r²SCAN gives Mn6RhPt in P4/mmm a magnetic moment per atom of 0.9 Bohr magnetons per atom.

r²SCAN gives alpha-PbO2-type stannic oxide in #60 an enthalpy of formation of -1.9 eV atom⁻¹. When SnO2 (tetragonal, P42/mnm) is measured, the formation enthalpy is -2.006 eV/atom (298 K).

DD-RSH-CAM with spin-orbit coupling gives SnNb2O6 in C2/c a theoretical energy by which the lowest direct gap exceeds the band gap with the DD-RSH-CAM functional of 0.15 eV.

B3LYP gives tetragonal barium molybdate an enthalpy of formation of -2.8 eV atom⁻¹. As measured, BaMoO4 (I41/a) has a formation enthalpy of -1548 kJ/mol.

Boltzmann equation in r2SCAN, with Th's mass set to 118.7 predicts that half-Heusler SnNiTh (temperature: 300, mass of: Th, mass: 118.7) has a relative coherence contribution to the lattice thermal conductivity at 300 K (BTE, r2SCAN, one element's mass changed) of 1.28 %, a 4-phonon to total scattering rate ratio τ_4ph⁻¹/τ_tot⁻¹ for heat-carrying modes with one element's mass rescaled (phonon BTE, r2SCAN, 300 K) of 14.3 %, a mean free path above which phonons carry half of the heat at 300 K (Boltzmann transport equation, r²SCAN, altered mass for one element) of 21.0 nm, a lattice thermal conductivity along the a axis at 300 K from the Boltzmann transport equation in r2SCAN with the atomic mass of one element changed of 8.08 W/(m·K), a κ_l,b (300 K, BTE, r2SCAN, mass substitution on one element) of 8.08 W/(m·K) and a κ_L along c at 300 K (r2SCAN BTE, mass of one atomic species changed) of 8.08 W/(m·K).

r²SCAN gives InMgLi in #194 a second-largest principal plasma energy ħω_p as a fraction of the largest of 0.90, a solar absorptivity of a planar surface of 22 %, a daylight transmittance at a film thickness of 10 nm of 25 %, a −ε′/ε″ (633 nm) of 1.08, a reflectivity R(λ = 633 nm) of 75 % and a difference in reflectivity between polarization directions at a wavelength of 633 nm of 0 points.

Meep, on r2SCAN+rVV10 gives ThAsSe in #129 a WGP ER (λ = 248 nm) of 36.6 dB and a TM transmittance of the wire-grid polarizer at 248 nm of 44 %.

r2SCAN0 predicts that AuZn2F5 in #15 has a theoretical VBM–CBM gap of 4.0 eV.